DFT results

Formula	Space group	System	Functional	Remark	Result
Ti₅V₂	R-3m	-	r²SCAN	-	volume 16.2 Å³/atom
Sc₅Co₄In	P4/mmm	-	PBEsol	-	volume 16.0 Å³/atom
Cu4Al2InBS8	C2	-	HSE06	-	calculated smallest direct gap 2.677 eV
Ta₈Co₂AlGa	P422	-3% biaxial strain in the (001) plane, other dimensions held	mBEEF	-	density of states within about 0.4 eV of the Fermi level 0.743 states/eV per atom
La₃Ni₂S₆	I4/mmm	+1.2% biaxial strain in the (001) plane	PBEsol	-	density of states within about 0.4 eV of the Fermi level 0.559 states/eV per atom; energy relative to the unstrained cell 3.406 meV/atom; mean in-plane stress, positive in tension 2.045 GPa
K2PdF3Cl	Amm2	-	PBEsol	doubtful	hole mass (harmonic mean over directions) 1.711 m_e
Sc4RhCo2Hg	R-3m	-1.2% biaxial strain in the (0001) plane	PBEsol+DMFT	-	calculated band gap 0.00 eV
Co5Al4Sn	P4/mmm	-	PBEsol	-	density 7.245 g/cm³; mean distance to the nearest neighbour 2.477 Å; lattice constant a 2.841 Å; lattice constant c 14.80 Å; mean distance from the Sn site to its 8 nearest neighbours 2.655 Å
RbNaCdTe₂	C2	-	PBEsol	-	lattice constant a 6.652 Å; lattice constant b 6.650 Å; lattice constant c 8.295 Å; density 4.702 g/cm³; mean distance to the nearest neighbour 3.133 Å
orthorhombic perovskite LaInO₃	-	+2.4% biaxial strain in the (001) plane, other dimensions held	r²SCAN	-	hole mass (harmonic mean over directions) 1.159 m_e; energy relative to the unstrained cell 15.83 meV/atom; mean in-plane stress, positive in tension 7.438 GPa
NbFeAs	P-62m	-	PBEsol+DMFT	not the ground state	calculated band gap 0.00 eV
C₂N₄O₄S₃	C2/c	at 1.5 GPa	HSE06+D3(BJ)	doubtful: the k-points may have missed a band edge, or a crossing of bands	mean electron effective mass 2.95 m_e
ordered Hf₀.₅Ti₂.₅C₂	P3m1	at 16 GPa	LDA	-	density of states within about 0.2 eV of the Fermi level 0.336 states/eV per atom
W3Ta2TiAl2	Pm	-	PET-OMat-S (machine-learned potential)	-	volume 16.4 Å³/atom
ZrNi₂In₅	I4/mmm	-	r²SCAN	doubtful: it includes the strain energy of another functional's geometry	formation energy -0.24 eV/atom
InNiF₆	R-3	spins ferromagnetic	LDA	-	density of states within about 0.4 eV of the Fermi level 0.344 states/eV per atom; spin polarisation near the Fermi level 81.75 %; largest spin moment on one atom 0.768 μB